Crystal, System, Functional, Remark, Result
bare RuAl(110), "O atom (in C2CoNO3; bonded to C, and to Ru of the surface) of reacted Co(CO)3(NO) (split into C2CoNO3 (on Al and Ru) and CO (on Ru)), coverage 1.00 per nm²", r2SCAN on r2SCAN+rVV10 geometries, other products may be lower, "ground-state QTAIM charge of O -1.13 e; QTAIM charge of O in the presence of the core hole, including the hole's charge -0.76 e; Bader electrons gained by the adsorbate upon core-hole creation (overestimates the charge transfer) 0.91"
Ni vacancy on Si-terminated fluorite NiSi2(111), "ideal cut, lowest-energy termination", r²SCAN, not checked against measurements; which defect holds an off-stoichiometry is unsure; a lower form of the defect may exist; this ideal face wouldn't be stable in equilibrium, effective formation energy at 300 °C relative to the stoichiometric bulk crystal 0.64 eV
the Σ83 (119)[1-10] symmetric tilt grain boundary in diamond-cubic Si, -, r²SCAN, "from thin grains and few k-points, so it can be tenths of an eV off; a lower structure may exist; may depend on the cell's size", "highest occupied state energy referenced to the bulk valence-band maximum -0.13 eV; E_LUL − E_CBM,bulk 0.15 eV"
amorphous InGaZnO4 cooled from the melt at 270 K/ps, "O atom (bonded to 1 In, 1 Ga and 1 Zn; 3.54 Å from the defect) at an O vacancy holding one H (charge +1; as H on metal; the missing O was bonded to 2 In, 1 Ga and 1 Zn; nearest metals Ga at 1.8 Å, Zn at 2.2 Å, In at 2.6 Å, In at 2.8 Å and Ga at 3.3 Å)", r²SCAN, "not checked against measurements; a learned potential made the glass; without the cell's charged background, about 0.2 eV higher per unit of positive charge; with the core hole its sign may differ", initial-state contribution to the O 1s binding energy shift from the average over O atoms in the defect-free film 0.24 eV; initial-state ΔBE(O 1s) vs. the same atom without the defect 0.23 eV